Calculated properties

non-crystalline Ga2O3, Ga atom (neighbours O at 1.85, 1.86, 1.92 and 1.96 Å; nearest metal Ga at 3.03 Å; 3.26 Å from the defect) at interstitial H (charge +1; as a hydroxyl; nearest metals Ga at 2.4 Å, Ga at 2.5 Å, Ga at 2.8 Å, Ga at 3.0 Å and Ga at 3.1 Å); LAK ΔSCF on r2SCAN geometries (remark: not checked against measurements; a learned potential made the glass; includes a lasting rearrangement of the glass; without the cell's charged background, about 0.2 eV higher per unit of positive charge); core-electron binding energy shift ΔCEBE of Ga 2p from the Ga mean in the defect-free film 0.36 eV
amorphous Ga-Zn oxide (Ga:Zn = 5:1), Ga atom (neighbours O at 1.82, 1.83, 1.87 and 1.92 Å; nearest metal Ga at 2.98 Å; 2.06 Å from the defect) at an O vacancy (charge +2; the missing O was bonded to 3 Ga; nearest metals Ga at 2.0 Å, Ga at 2.1 Å, Ga at 2.7 Å, Ga at 2.9 Å and Ga at 3.3 Å); r2SCAN ΔSCF (remark: not checked against measurements; a learned potential made the glass; includes a lasting rearrangement of the glass; without the cell's charged background, about 0.2 eV higher per unit of positive charge); core-electron binding energy shift ΔCEBE of Ga 2p from the Ga mean in the defect-free film 0.63 eV
Al0.25Ga0.75N grown pseudomorphically on GaN(0001), Ga atom (bonded to 3 N at 1.94 Å; 2.0 Å from the defect's centre; 3.5 Å into the Al0.25Ga0.75N from the interface at the N face (000-1) of GaN) at an N vacancy (charge +1; 4.1 Å into the Al0.25Ga0.75N from the interface at the N face (000-1) of GaN) in a stack; r2SCAN ΔSCF on HSE06 geometries (remark: atoms' shifts narrowly missed their lab check; one small model of the interface; the alloy is an ordered stand-in); ΔBE (Ga 2p, same atom, with defect minus without) 0.50 eV
GaP, Li_Ga, charge -2, atom: Ga with 4 P at 2.31 to 2.38 Å, 3.8 Å from the defect; r2SCAN ΔSCF (remark: such values missed their lab check, which had only other elements; one k-point can split like atoms by about 0.3 eV); change in gallium 2p binding energy from its perfect-crystal value -0.67 eV; initial-state contribution to the Ga 2p core-level shift relative to the perfect crystal -0.67 eV; core-hole screening component of the gallium 2p XPS chemical shift vs. the defect-free crystal 0.00 eV
amorphous Ga-Zn oxide (Ga:Zn = 1:2), Ga atom (with a share of the trapped electrons; neighbours O at 1.83, 1.91 and 1.91 Å; nearest metal Ga at 2.52 Å; 1.5 Å from the defect) at an O vacancy with one H 2.8 Å away (charge -1; as H on metal; the missing O was bonded to 3 Ga; the metals nearest to the vacant site are Ga at 1.5 Å, Ga at 1.6 Å, Ga at 2.5 Å, Zn at 3.3 Å and Zn at 3.7 Å); r2SCAN ΔSCF (remark: not checked against measurements; a learned potential made the glass; metals trap two of the electrons, and in HSE06 such forms are almost never as stable as charge +1; without the cell's charged background, about 0.2 eV higher per unit of positive charge); core-electron binding energy shift ΔCEBE of Ga 2p from the Ga mean in the defect-free film -0.32 eV
Al2O3 on (0001)-oriented GaN, Ga atom (bonded to 1 O at 1.93 Å and 3 N at 1.93 to 1.95 Å; bonded to the added O; 1.6 Å into the GaN from the interface at the N face (000-1) of GaN) at an N dangling bond (backed by three Ga) with O in place of the N (charge 0; 1.2 Å into the GaN from the interface at the N face (000-1) of GaN) in a stack; PBEsol ΔSCF on HSE06 geometries (remark: atoms' shifts narrowly missed their lab check; one small model of the interface; the glass has partly ordered); Ga 2p binding energy shift referenced to the average in the interior of defect-free GaN 0.42 eV; ΔE_init(Ga 2p) relative to the mean binding energy inside defect-free GaN 0.22 eV; screening contribution to the Ga 2p core-level shift, referenced to the average inside the GaN without the defect 0.20 eV
amorphous In-Ga-Zn-O (In:Ga:Zn = 2:3:1), Ga atom (neighbours O at 1.83, 1.87, 1.93, 2.03 and 2.09 Å; nearest metal Ga at 3.01 Å; 2.85 Å from the defect) at interstitial H (charge +1; as a hydroxyl; nearest metals Ga at 2.6 Å, Ga at 2.6 Å, In at 2.7 Å, Zn at 2.8 Å and Ga at 2.8 Å); HSE06 ΔSCF on r2SCAN geometries (remark: not checked against measurements; a learned potential made the glass; includes a lasting rearrangement of the glass; without the cell's charged background, about 0.2 eV higher per unit of positive charge); core-electron binding energy shift ΔCEBE of Ga 2p from the Ga mean in the defect-free film 0.00 eV
amorphous InGaZnO4, Ga atom (neighbours O at 1.83, 1.86 and 1.88 Å; H at 1.56 Å; nearest metal Ga at 2.93 Å; 1.56 Å from the defect) at an O vacancy holding one H (charge -1; as H on metal; the missing O was bonded to 1 In, 2 Ga and 1 Zn; nearest metals Ga at 1.5 Å, Zn at 1.7 Å, In at 2.4 Å, Ga at 2.5 Å and Ga at 2.9 Å); r2SCAN ΔSCF (remark: not checked against measurements; a learned potential made the glass; it may ionize in a larger cell; metals trap two of the electrons, and in HSE06 such forms are almost never as stable as charge +1; without the cell's charged background, about 0.2 eV higher per unit of positive charge); core-electron binding energy shift ΔCEBE of Ga 2p from the Ga mean in the defect-free film -0.63 eV
Al0.25Ga0.75N/Si3N4 heterostructure formed on the polar surfaces of Al0.25Ga0.75N, Ga atom (bonded to 3 N at 1.85 to 1.99 Å; 1.9 Å from the defect's centre; 1.4 Å into the Al0.25Ga0.75N from the interface at the N face (000-1) of Al0.25Ga0.75N) at an N vacancy (charge +1; 0.8 Å into the Al0.25Ga0.75N from the interface at the N face (000-1) of Al0.25Ga0.75N) in a stack; PBEsol ΔSCF on HSE06 geometries (remark: atoms' shifts narrowly missed their lab check; one small model of the interface); Ga 2p binding energy shift referenced to the average in the interior of defect-free Al0.25Ga0.75N 0.46 eV; ΔE_init(Ga 2p) relative to the mean binding energy inside defect-free Al0.25Ga0.75N 0.80 eV; screening contribution to the Ga 2p core-level shift, referenced to the average inside the Al0.25Ga0.75N without the defect -0.34 eV
non-crystalline In-Ga oxide of metal composition In:Ga = 1:2, Ga atom (neighbours O at 1.89, 1.90, 1.96 and 2.02 Å; H at 1.69 Å; nearest metal In at 3.09 Å; 1.69 Å from the defect) at interstitial H (charge -1; as H on metal; nearest metals Ga at 1.7 Å, In at 1.9 Å, Ga at 3.1 Å, Ga at 3.2 Å and In at 3.2 Å); LAK ΔSCF on r2SCAN geometries (remark: not checked against measurements; a learned potential made the glass; usually not the lowest form at this charge; includes a lasting rearrangement of the glass; without the cell's charged background, about 0.2 eV higher per unit of positive charge); core-electron binding energy shift ΔCEBE of Ga 2p from the Ga mean in the defect-free film 0.14 eV
amorphous In-Ga-Zn oxide (In:Ga:Zn = 1:2:1), metal atom (of those within 4 Å) whose 1s level changes most at interstitial H (charge +1); r2SCAN ΔSCF (remark: not checked against measurements; a learned potential made the glass; without the cell's charged background, about 0.2 eV higher per unit of positive charge; some sites include a lasting rearrangement of the glass); average Ga 2p binding energy shift for 9 sites occupied by Ga, with respect to the Ga average in the defect-free film 0.19 eV; lowest Ga 2p binding energy shift among 9 Ga sites with respect to the Ga average in the defect-free film -0.23 eV; Ga 2p core-level binding energy shift relative to the Ga average in the defect-free film (maximum over 9 sites where the atom is Ga) 0.84 eV; mean shift in Ga 2p core-electron binding energy (ΔCEBE) across the 5 sites whose first coordination shell is 4 O, measured from the Ga average in the defect-free film 0.18 eV; mean shift in Ga 2p core-electron binding energy (ΔCEBE) across the 4 sites whose first coordination shell is 5 O, measured from the Ga average in the defect-free film 0.20 eV; average In 3d binding energy shift for 10 sites occupied by In, with respect to the In average in the defect-free film 0.45 eV
amorphous HfO2 on amorphous InGaZnO4, Ga atom (bonded to 4 O at 1.82 to 1.92 Å; 3.4 Å from the defect's centre; 4.1 Å into the amorphous InGaZnO4 from the interface) at an O vacancy (charge +2; 2.4 Å into the amorphous InGaZnO4 from the interface) in a stack; r2SCAN ΔSCF on HSE06 geometries (remark: atoms' shifts narrowly missed their lab check; one small model of the interface; includes a wider rearrangement of the stack; atoms move off their sites); ΔBE (Ga 2p, same atom, with defect minus without) 0.54 eV
non-crystalline In-Ga oxide of metal composition In:Ga = 2:1, metal with a share of the trapped electrons at interstitial H (charge -1; with two electrons trapped on metals); HSE06 ΔSCF on r2SCAN geometries (remark: not checked against measurements; a learned potential made the glass; without the cell's charged background, about 0.2 eV higher per unit of positive charge; most sites may ionize in a larger cell; some sites aren't minima in HSE06; most sites include a lasting rearrangement of the glass; most sites are probably less stable than at charge +1); average Ga 2p binding energy shift for 10 sites occupied by Ga, with respect to the Ga average in the defect-free film -0.55 eV; lowest Ga 2p binding energy shift among 10 Ga sites with respect to the Ga average in the defect-free film -0.91 eV; Ga 2p core-level binding energy shift relative to the Ga average in the defect-free film (maximum over 10 sites where the atom is Ga) -0.18 eV
amorphous In-Ga-Zn-O (In:Ga:Zn = 1:4:1), Ga atom (neighbours O at 1.80, 1.83, 1.89 and 1.91 Å; nearest metal Ga at 3.01 Å), defect-free, quenched sample 6; r2SCAN ΔSCF (remark: not checked against measurements; a learned potential made the glass); core-electron binding energy shift ΔCEBE of Ga 2p from the Ga mean in the defect-free film 0.21 eV
amorphous Ga-Zn oxide (Ga:Zn = 1:1), Ga atom (neighbours O at 1.84, 1.85 and 1.93 Å; H at 1.71 Å; nearest metal Ga at 2.86 Å; 1.71 Å from the defect) at an O vacancy holding two H (charge +2; as one H on metal and a hydroxyl; the missing O was bonded to 2 Ga and 1 Zn; nearest metals Ga at 1.9 Å, Ga at 1.9 Å, Ga at 3.5 Å, Zn at 3.8 Å and Ga at 3.8 Å); r2SCAN ΔSCF (remark: not checked against measurements; a learned potential made the glass; includes a lasting rearrangement of the glass; without the cell's charged background, about 0.2 eV higher per unit of positive charge); core-electron binding energy shift ΔCEBE of Ga 2p from the Ga mean in the defect-free film 0.63 eV
a-Al2O3 on a-InGaZnO4, Ga atom (bonded to 3 O at 1.78 to 1.89 Å and 1 N at 1.96 Å; bonded to the added N; 4.2 Å into the amorphous InGaZnO4 from the interface) at an O vacancy with added N (charge +4; spin moment 1 μB; 3.4 Å into the amorphous InGaZnO4 from the interface) in a stack; PBEsol ΔSCF on HSE06 geometries (remark: atoms' shifts narrowly missed their lab check; one small model of the interface; the mean of any spin-split line; includes a wider rearrangement of the stack; an unsure alignment; atoms move off their sites; the defect has rebonded away from its first site); Ga 2p binding energy shift relative to the average inside the defect-free amorphous InGaZnO4 0.68 eV
Al2O3 on (0001)-oriented Al0.25Ga0.75N, Ga atom (bonded to 4 N at 1.94 to 1.96 Å; 1.9 Å from the defect's centre; 1.6 Å into the Al0.25Ga0.75N from the interface at the N face (000-1) of Al0.25Ga0.75N) at an N dangling bond (backed by three Ga) (charge 0; spin moment 1 μB; 1.2 Å into the Al0.25Ga0.75N from the interface at the N face (000-1) of Al0.25Ga0.75N) in a stack; HSE06 ΔSCF (remark: atoms' shifts narrowly missed their lab check; one small model of the interface; the glass has partly ordered; the mean of any spin-split line); Ga 2p binding energy shift referenced to the average in the interior of defect-free Al0.25Ga0.75N 0.24 eV
non-crystalline Ga-Zn oxide of metal composition Ga:Zn = 2:1, Ga atom (neighbours O at 1.86, 1.87, 1.89 and 2.18 Å; H at 1.72 Å; nearest metal Ga at 2.87 Å; 1.72 Å from the defect) at an O vacancy holding one H (charge -1; as H on metal; the missing O was bonded to 2 Ga and 1 Zn; nearest metals Ga at 1.8 Å, Ga at 1.9 Å, Ga at 3.1 Å, Ga at 3.1 Å and Zn at 3.3 Å); r2SCAN ΔSCF (remark: not checked against measurements; a learned potential made the glass; metals trap two of the electrons; without the cell's charged background, about 0.2 eV higher per unit of positive charge); core-electron binding energy shift ΔCEBE of Ga 2p from the Ga mean in the defect-free film 0.48 eV
non-crystalline Ga-Zn oxide of metal composition Ga:Zn = 1:5, Ga atom (with a share of the trapped electrons; neighbours O at 1.88, 1.88 and 1.99 Å; nearest metal Zn at 2.50 Å; 2.54 Å from the defect) at interstitial H (charge -1; as a hydroxyl; nearest metals Zn at 2.3 Å, Zn at 2.4 Å, Zn at 2.5 Å, Ga at 2.5 Å and Zn at 2.7 Å); HSE06 ΔSCF on r2SCAN geometries (remark: not checked against measurements; a learned potential made the glass; metals trap two of the electrons, and in HSE06 such forms are almost never as stable as charge +1; includes a lasting rearrangement of the glass; without the cell's charged background, about 0.2 eV higher per unit of positive charge); core-electron binding energy shift ΔCEBE of Ga 2p from the Ga mean in the defect-free film -0.23 eV
a-HfO2 on a-InGaZn4O7, Ga atom (bonded to 3 O at 1.81 to 1.84 Å and 1 N at 1.91 Å; bonded to the added N; 4.9 Å into the amorphous InGaZn4O7 from the interface) at N on O's site with added H (charge 0; 6.8 Å into the amorphous InGaZn4O7 from the interface) in a stack; PBEsol ΔSCF on HSE06 geometries (remark: atoms' shifts narrowly missed their lab check; one small model of the interface); Ga 2p binding energy shift relative to the average inside the defect-free amorphous InGaZn4O7 -0.51 eV; initial-state contribution to the Ga 2p core-level shift relative to the mean line position inside defect-free amorphous InGaZn4O7 -0.33 eV; final-state relaxation component of the gallium 2p photoemission shift from the average line inside the amorphous InGaZn4O7 before the defect is introduced -0.18 eV
GaAs, Cd_Ga, charge -1, atom: Ga with 4 As at 2.41 to 2.47 Å, 4.0 Å from the defect; PBEsol ΔSCF on r2SCAN geometries (remark: such values missed their lab check, which had only other elements; one k-point can split like atoms by about 0.3 eV); change in gallium 2p binding energy from its perfect-crystal value -0.26 eV
non-crystalline In-Ga oxide of metal composition In:Ga = 1:5, Ga atom (with a share of the trapped electrons; neighbours O at 1.91, 1.94 and 1.95 Å; nearest metal Ga at 2.43 Å; 1.55 Å from the defect) at an O vacancy with one H 2.9 Å away (charge -1; as H on metal; the missing O was bonded to 4 Ga; the metals nearest to the vacant site are Ga at 1.4 Å, Ga at 1.5 Å, Ga at 2.4 Å, Ga at 3.5 Å and Ga at 3.8 Å); LAK ΔSCF on r2SCAN geometries (remark: not checked against measurements; a learned potential made the glass; metals trap two of the electrons, and in HSE06 such forms are almost never as stable as charge +1; without the cell's charged background, about 0.2 eV higher per unit of positive charge); core-electron binding energy shift ΔCEBE of Ga 2p from the Ga mean in the defect-free film -0.32 eV
Al2SiO5 on (0001)-oriented GaN, Ga atom (bonded to 4 N at 1.93 to 1.99 Å; 3.4 Å from the defect's centre; 4.2 Å into the GaN from the interface at the N face (000-1) of GaN) at interstitial H (charge +1; 5.4 Å into the GaN from the interface at the N face (000-1) of GaN) in a stack; HSE06 ΔSCF (remark: atoms' shifts narrowly missed their lab check; one small model of the interface); ΔBE (Ga 2p, same atom, with defect minus without) 0.40 eV
GaN/Si3N4 heterostructure formed on the polar surfaces of GaN, Ga atom (bonded to 3 N at 1.87 to 1.89 Å and 1 H at 1.95 Å; bonded to the added H; 3.3 Å into the GaN from the interface at the N face (000-1) of GaN) at interstitial H (charge +1; 5.2 Å into the GaN from the interface at the N face (000-1) of GaN) in a stack; HSE06 ΔSCF (remark: atoms' shifts narrowly missed their lab check; one small model of the interface); Ga 2p binding energy shift referenced to the average in the interior of defect-free GaN 1.35 eV